RPBE+D3 predicts that GaP (R-3m) has an energy difference ΔE with respect to the zincblende phase of 109.4 meV per atom.

LDA gives AlSb (Cmcm) (remark: doubtful: it includes the strain energy of another functional's geometry) an energy difference ΔE with respect to the zincblende phase of 138.7 meV per atom.

GGA-PBE gives wurtzite ZnSe (P6_3mc) an energy difference ΔE with respect to the zincblende phase of 4.70 meV per atom.

MEAM (force field) gives 2H-SiC (P63mc) (started as wurtzite) an energy difference ΔE with respect to the zincblende phase of 8.50 meV per atom.

LDA gives CdS (P3_121) (remark: doubtful) an energy difference ΔE with respect to the zincblende phase of 28.51 meV per atom.

GFN1-xTB (tight binding) predicts that rock-salt InN (input structure: Cmcm, No. 63) has an energy difference ΔE with respect to the zincblende phase of 136.7 meV per atom.

PET-OMat-S (machine-learned potential) gives wurtzite BAs an energy difference ΔE with respect to the zincblende phase of 9.80 meV per atom.

MACE-MPA-0 (machine-learned potential) predicts that BP (P-6m2) has an energy difference ΔE with respect to the zincblende phase of 1405 meV per atom.

GGA-PBE gives BCT-ZnO (remark: doubtful: it includes the strain energy of another functional's geometry) an energy difference ΔE with respect to the zincblende phase of 15.41 meV per atom.

r²SCAN+D3(BJ) predicts that wurtzite AlAs (P6_3mc) (remark: doubtful: it includes the strain energy of another functional's geometry) has an energy difference ΔE with respect to the zincblende phase of 6.73 meV per atom.

GGA-PBEsol gives MgTe (Fm-3m) (P3221 before optimization) an energy difference ΔE with respect to the zincblende phase of -2.05 meV per atom.